Computed values

Calculations on Tb_K in trigonal potassium germanium fluoride with r²SCAN with HSE06 band edges yield a unpaired electrons outside 4f shells (charge +2) of 0.00, a unpaired electrons outside 4f shells (charge +1) of 1 and a unpaired electrons outside 4f shells (charge 0) of 0.00.

With r²SCAN with HSE06 band edges, we obtain for Tm_Nb in Nb2MoO8 [P1, No. 1] (Wyckoff position 1a (0.37, 0.13, 0.26)) a unpaired electrons outside 4f shells (charge +2) of 0.00, a unpaired electrons outside 4f shells (charge +1) of 1, a unpaired electrons outside 4f shells (charge 0) of 0.00 and a unpaired electrons outside 4f shells (charge -2) of 0.00.

Calculations on In-site Pr in AlInN2 [Pmc2_1, #26] with r²SCAN with HSE06 band edges yield a unpaired electrons outside 4f shells (charge +1) of 1 and a unpaired electrons outside 4f shells (charge 0) of 0.00.

Calculations on Ho on Na's site in Na3AgO2 [Ibam] (site 4a at 0 0 0.25) with r²SCAN with HSE06 band edges (remark: further charges may be stable) yield a unpaired electrons outside 4f shells (charge +2) of 0.00, a unpaired electrons outside 4f shells (charge +1) of 1 and a unpaired electrons outside 4f shells (charge 0) of 0.00.

Calculations on Sm_La in LaY7O12 [C2/c, No. 15] with r²SCAN with HSE06 band edges yield a unpaired electrons outside 4f shells (charge 0) of 0.00 and a unpaired electrons outside 4f shells (charge -1) of 1.

Calculations on Sm vacancy in NaSmSe2 [R-3m] with r²SCAN+rVV10 with HSE06 band edges (remark: further charges may be stable) yield a unpaired electrons outside 4f shells (charge +3) of 0.00, a unpaired electrons outside 4f shells (charge +1) of 0.00, a unpaired electrons outside 4f shells (charge -2) of 1 and a unpaired electrons outside 4f shells (charge -3) of 0.00.

With r²SCAN with HSE06 band edges, we obtain for V_Er in Er3CuSnS7 [P6_3, No. 173] (remark: further charges may be stable) a unpaired electrons outside 4f shells (charge +1) of 0.00, a unpaired electrons outside 4f shells (charge -2) of 1 and a unpaired electrons outside 4f shells (charge -3) of 0.00.

Calculations on Tb_Te in vacancy-ordered double perovskite cesium hexaiodotellurate(IV) with r²SCAN+rVV10 with HSE06 band edges (remark: further charges may be stable) yield a unpaired electrons outside 4f shells (charge 0) of 1 and a unpaired electrons outside 4f shells (charge -1) of 0.00.

With r²SCAN with HSE06 band edges, we obtain for Mg_Tm in TmMoO4F [C2/m, No. 12] (remark: further charges may be stable) a unpaired electrons outside 4f shells (charge 0) of 1 and a unpaired electrons outside 4f shells (charge -1) of 0.00.

Calculations on Mg_Nd in Ruddlesden–Popper NaNdTiO4 [P4/nmm, No. 129] with r²SCAN with HSE06 band edges (remark: further charges may be stable; The perfect crystal gains by a distortion that a defect or a carrier set off in another calculation, so it is probably unstable at 0 K, and these numbers are for the undistorted form) yield a unpaired electrons outside 4f shells (charge 0) of 1 and a unpaired electrons outside 4f shells (charge -1) of 0.00.

With r²SCAN with HSE06 band edges, we obtain for a Ho dopant on a Na site in Ba<sub>2</sub>Na<sub>2</sub>O<sub>2</sub>S<sub>4</sub>U [P-1, #2] (remark: further charges may be stable) a unpaired electrons outside 4f shells (charge +2) of 0.00 and a unpaired electrons outside 4f shells (charge +1) of 1.

Calculations on Na_Dy in NaDySe2 [R-3m, No. 166] with r²SCAN+rVV10 with HSE06 band edges (remark: further charges may be stable) yield a unpaired electrons outside 4f shells (charge -1) of 1 and a unpaired electrons outside 4f shells (charge -2) of 0.00.

With r²SCAN with HSE06 band edges, we obtain for Dy on the Ag site in AgSnO(PO₄) [No. 15] (remark: further charges may be stable) a unpaired electrons outside 4f shells (charge +2) of 0.00 and a unpaired electrons outside 4f shells (charge +1) of 1.

Calculations on Ho_Ca in baghdadite (Ca3ZrSi2O9) (4e site (0.12, 0.17, 0.09)) with r²SCAN with HSE06 band edges (remark: further charges may be stable) yield a unpaired electrons outside 4f shells (charge +1) of 0.00 and a unpaired electrons outside 4f shells (charge 0) of 1.

Calculations on Tm on Zn's site in ZnSiSb2 [I-42d] with r²SCAN+rVV10 with HSE06 band edges yield a unpaired electrons outside 4f shells (charge +1) of 0.00, a unpaired electrons outside 4f shells (charge 0) of 1, a unpaired electrons outside 4f shells (charge -1) of 0.00 and a unpaired electrons outside 4f shells (charge -3) of 0.00.

Calculations on Zn on Tb's site in CsTbZnSe3 [Cmcm] with r²SCAN+rVV10 with HSE06 band edges yield a unpaired electrons outside 4f shells (charge +1) of 0.00, a unpaired electrons outside 4f shells (charge 0) of 1 and a unpaired electrons outside 4f shells (charge -1) of 0.00.